{"formula": "N-doped amorphous In-Zn-O (one N_O, In:Zn = 1:3)", "case": "q = -1, nitride configuration, d(N–Zn) = 2.01 Å, d(N–In) = 2.07, 2.09, 2.19 Å", "xc": "r²SCAN", "remark": "a learned potential made the glass", "highest harmonic wavenumber of the defect with the host atoms frozen [cm-1]": 672, "net atomic charge of that N from Bader analysis [e]": -1.46}
{"formula": "single Cl-for-O substitution in an amorphous oxide with cation composition In:Ga:Zn = 2:1:2", "case": "charge +1, as a chloride ion, with Cl bonded to Zn at 2.29 Å, Ga at 2.36 Å, Zn at 2.37 Å, In at 2.84 Å", "xc": "r²SCAN", "remark": "a learned potential made the glass", "highest harmonic wavenumber of the defect with the host atoms frozen [cm-1]": 282, "net atomic charge of that Cl from Bader analysis [e]": -0.65}
{"formula": "interstitial O in a non-crystalline In-Ga-Zn mixed oxide (In:Ga:Zn = 1:1:4 by moles of metal)", "case": "charge -2, as an oxide ion, with O bonded to Zn at 1.92 Å, Zn at 1.99 Å, Zn at 2.04 Å, In at 2.22 Å", "xc": "r²SCAN", "remark": "a learned potential made the glass", "highest harmonic wavenumber of the defect with the host atoms frozen [cm-1]": 551, "net atomic charge of that O from Bader analysis [e]": -1.29}
{"formula": "one added water molecule (whole or as two hydroxyls) in amorphous Ga-Zn oxide (Ga:Zn = 1:2)", "case": "charge 0, as two hydroxyls, with O bonded to Ga at 1.92 Å, Zn at 2.13 Å, Zn at 2.16 Å, and O bonded to Ga at 1.86 Å, Zn at 2.16 Å", "xc": "r²SCAN", "remark": "a learned potential made the glass", "highest harmonic wavenumber of the defect with the host atoms frozen [cm-1]": 3452, "average Bader effective charge of the O in question [e]": -1.29}
{"formula": "interstitial F in amorphous In-Zn oxide (In:Zn = 5:1)", "case": "charge -1, as a fluoride ion, with F bonded to In at 2.19 Å, In at 2.25 Å, In at 2.34 Å", "xc": "r²SCAN", "remark": "a learned potential made the glass", "highest harmonic wavenumber of the defect with the host atoms frozen [cm-1]": 392, "net atomic charge of that F from Bader analysis [e]": -0.80}
{"formula": "N on O's site in amorphous In-Ga-Zn oxide (In:Ga:Zn = 2:2:1)", "case": "charge -1, as a nitride ion, with N bonded to Ga at 1.90 Å, Ga at 1.92 Å, In at 2.15 Å, In at 2.26 Å", "xc": "r²SCAN", "remark": "a learned potential made the glass", "highest harmonic wavenumber of the defect with the host atoms frozen [cm-1]": 721, "net atomic charge of that N from Bader analysis [e]": -1.60}
{"formula": "fluorine incorporated in place of oxygen in an amorphous InGaZnO4 network quenched at 270 kelvin per picosecond", "case": "charge +1, as a fluoride ion, with F bonded to Zn at 1.95 Å, Zn at 2.15 Å, In at 2.18 Å, In at 2.44 Å", "xc": "r²SCAN", "remark": "a learned potential made the glass", "highest harmonic wavenumber of the defect with the host atoms frozen [cm-1]": 435, "net atomic charge of that F from Bader analysis [e]": -0.79}
{"formula": "one extra H2O molecule (intact or dissociated into two OH groups) in amorphous In-Ga-Zn-O (In:Ga:Zn = 1:2:1)", "case": "charge 0, as two hydroxyls, with O bonded to Zn at 2.02 Å, Ga at 2.05 Å, Ga at 2.05 Å, and O bonded to Zn at 2.03 Å, In at 2.12 Å", "xc": "r²SCAN", "remark": "a learned potential made the glass", "highest harmonic wavenumber of the defect with the host atoms frozen [cm-1]": 3724, "average Bader effective charge of the O in question [e]": -1.27}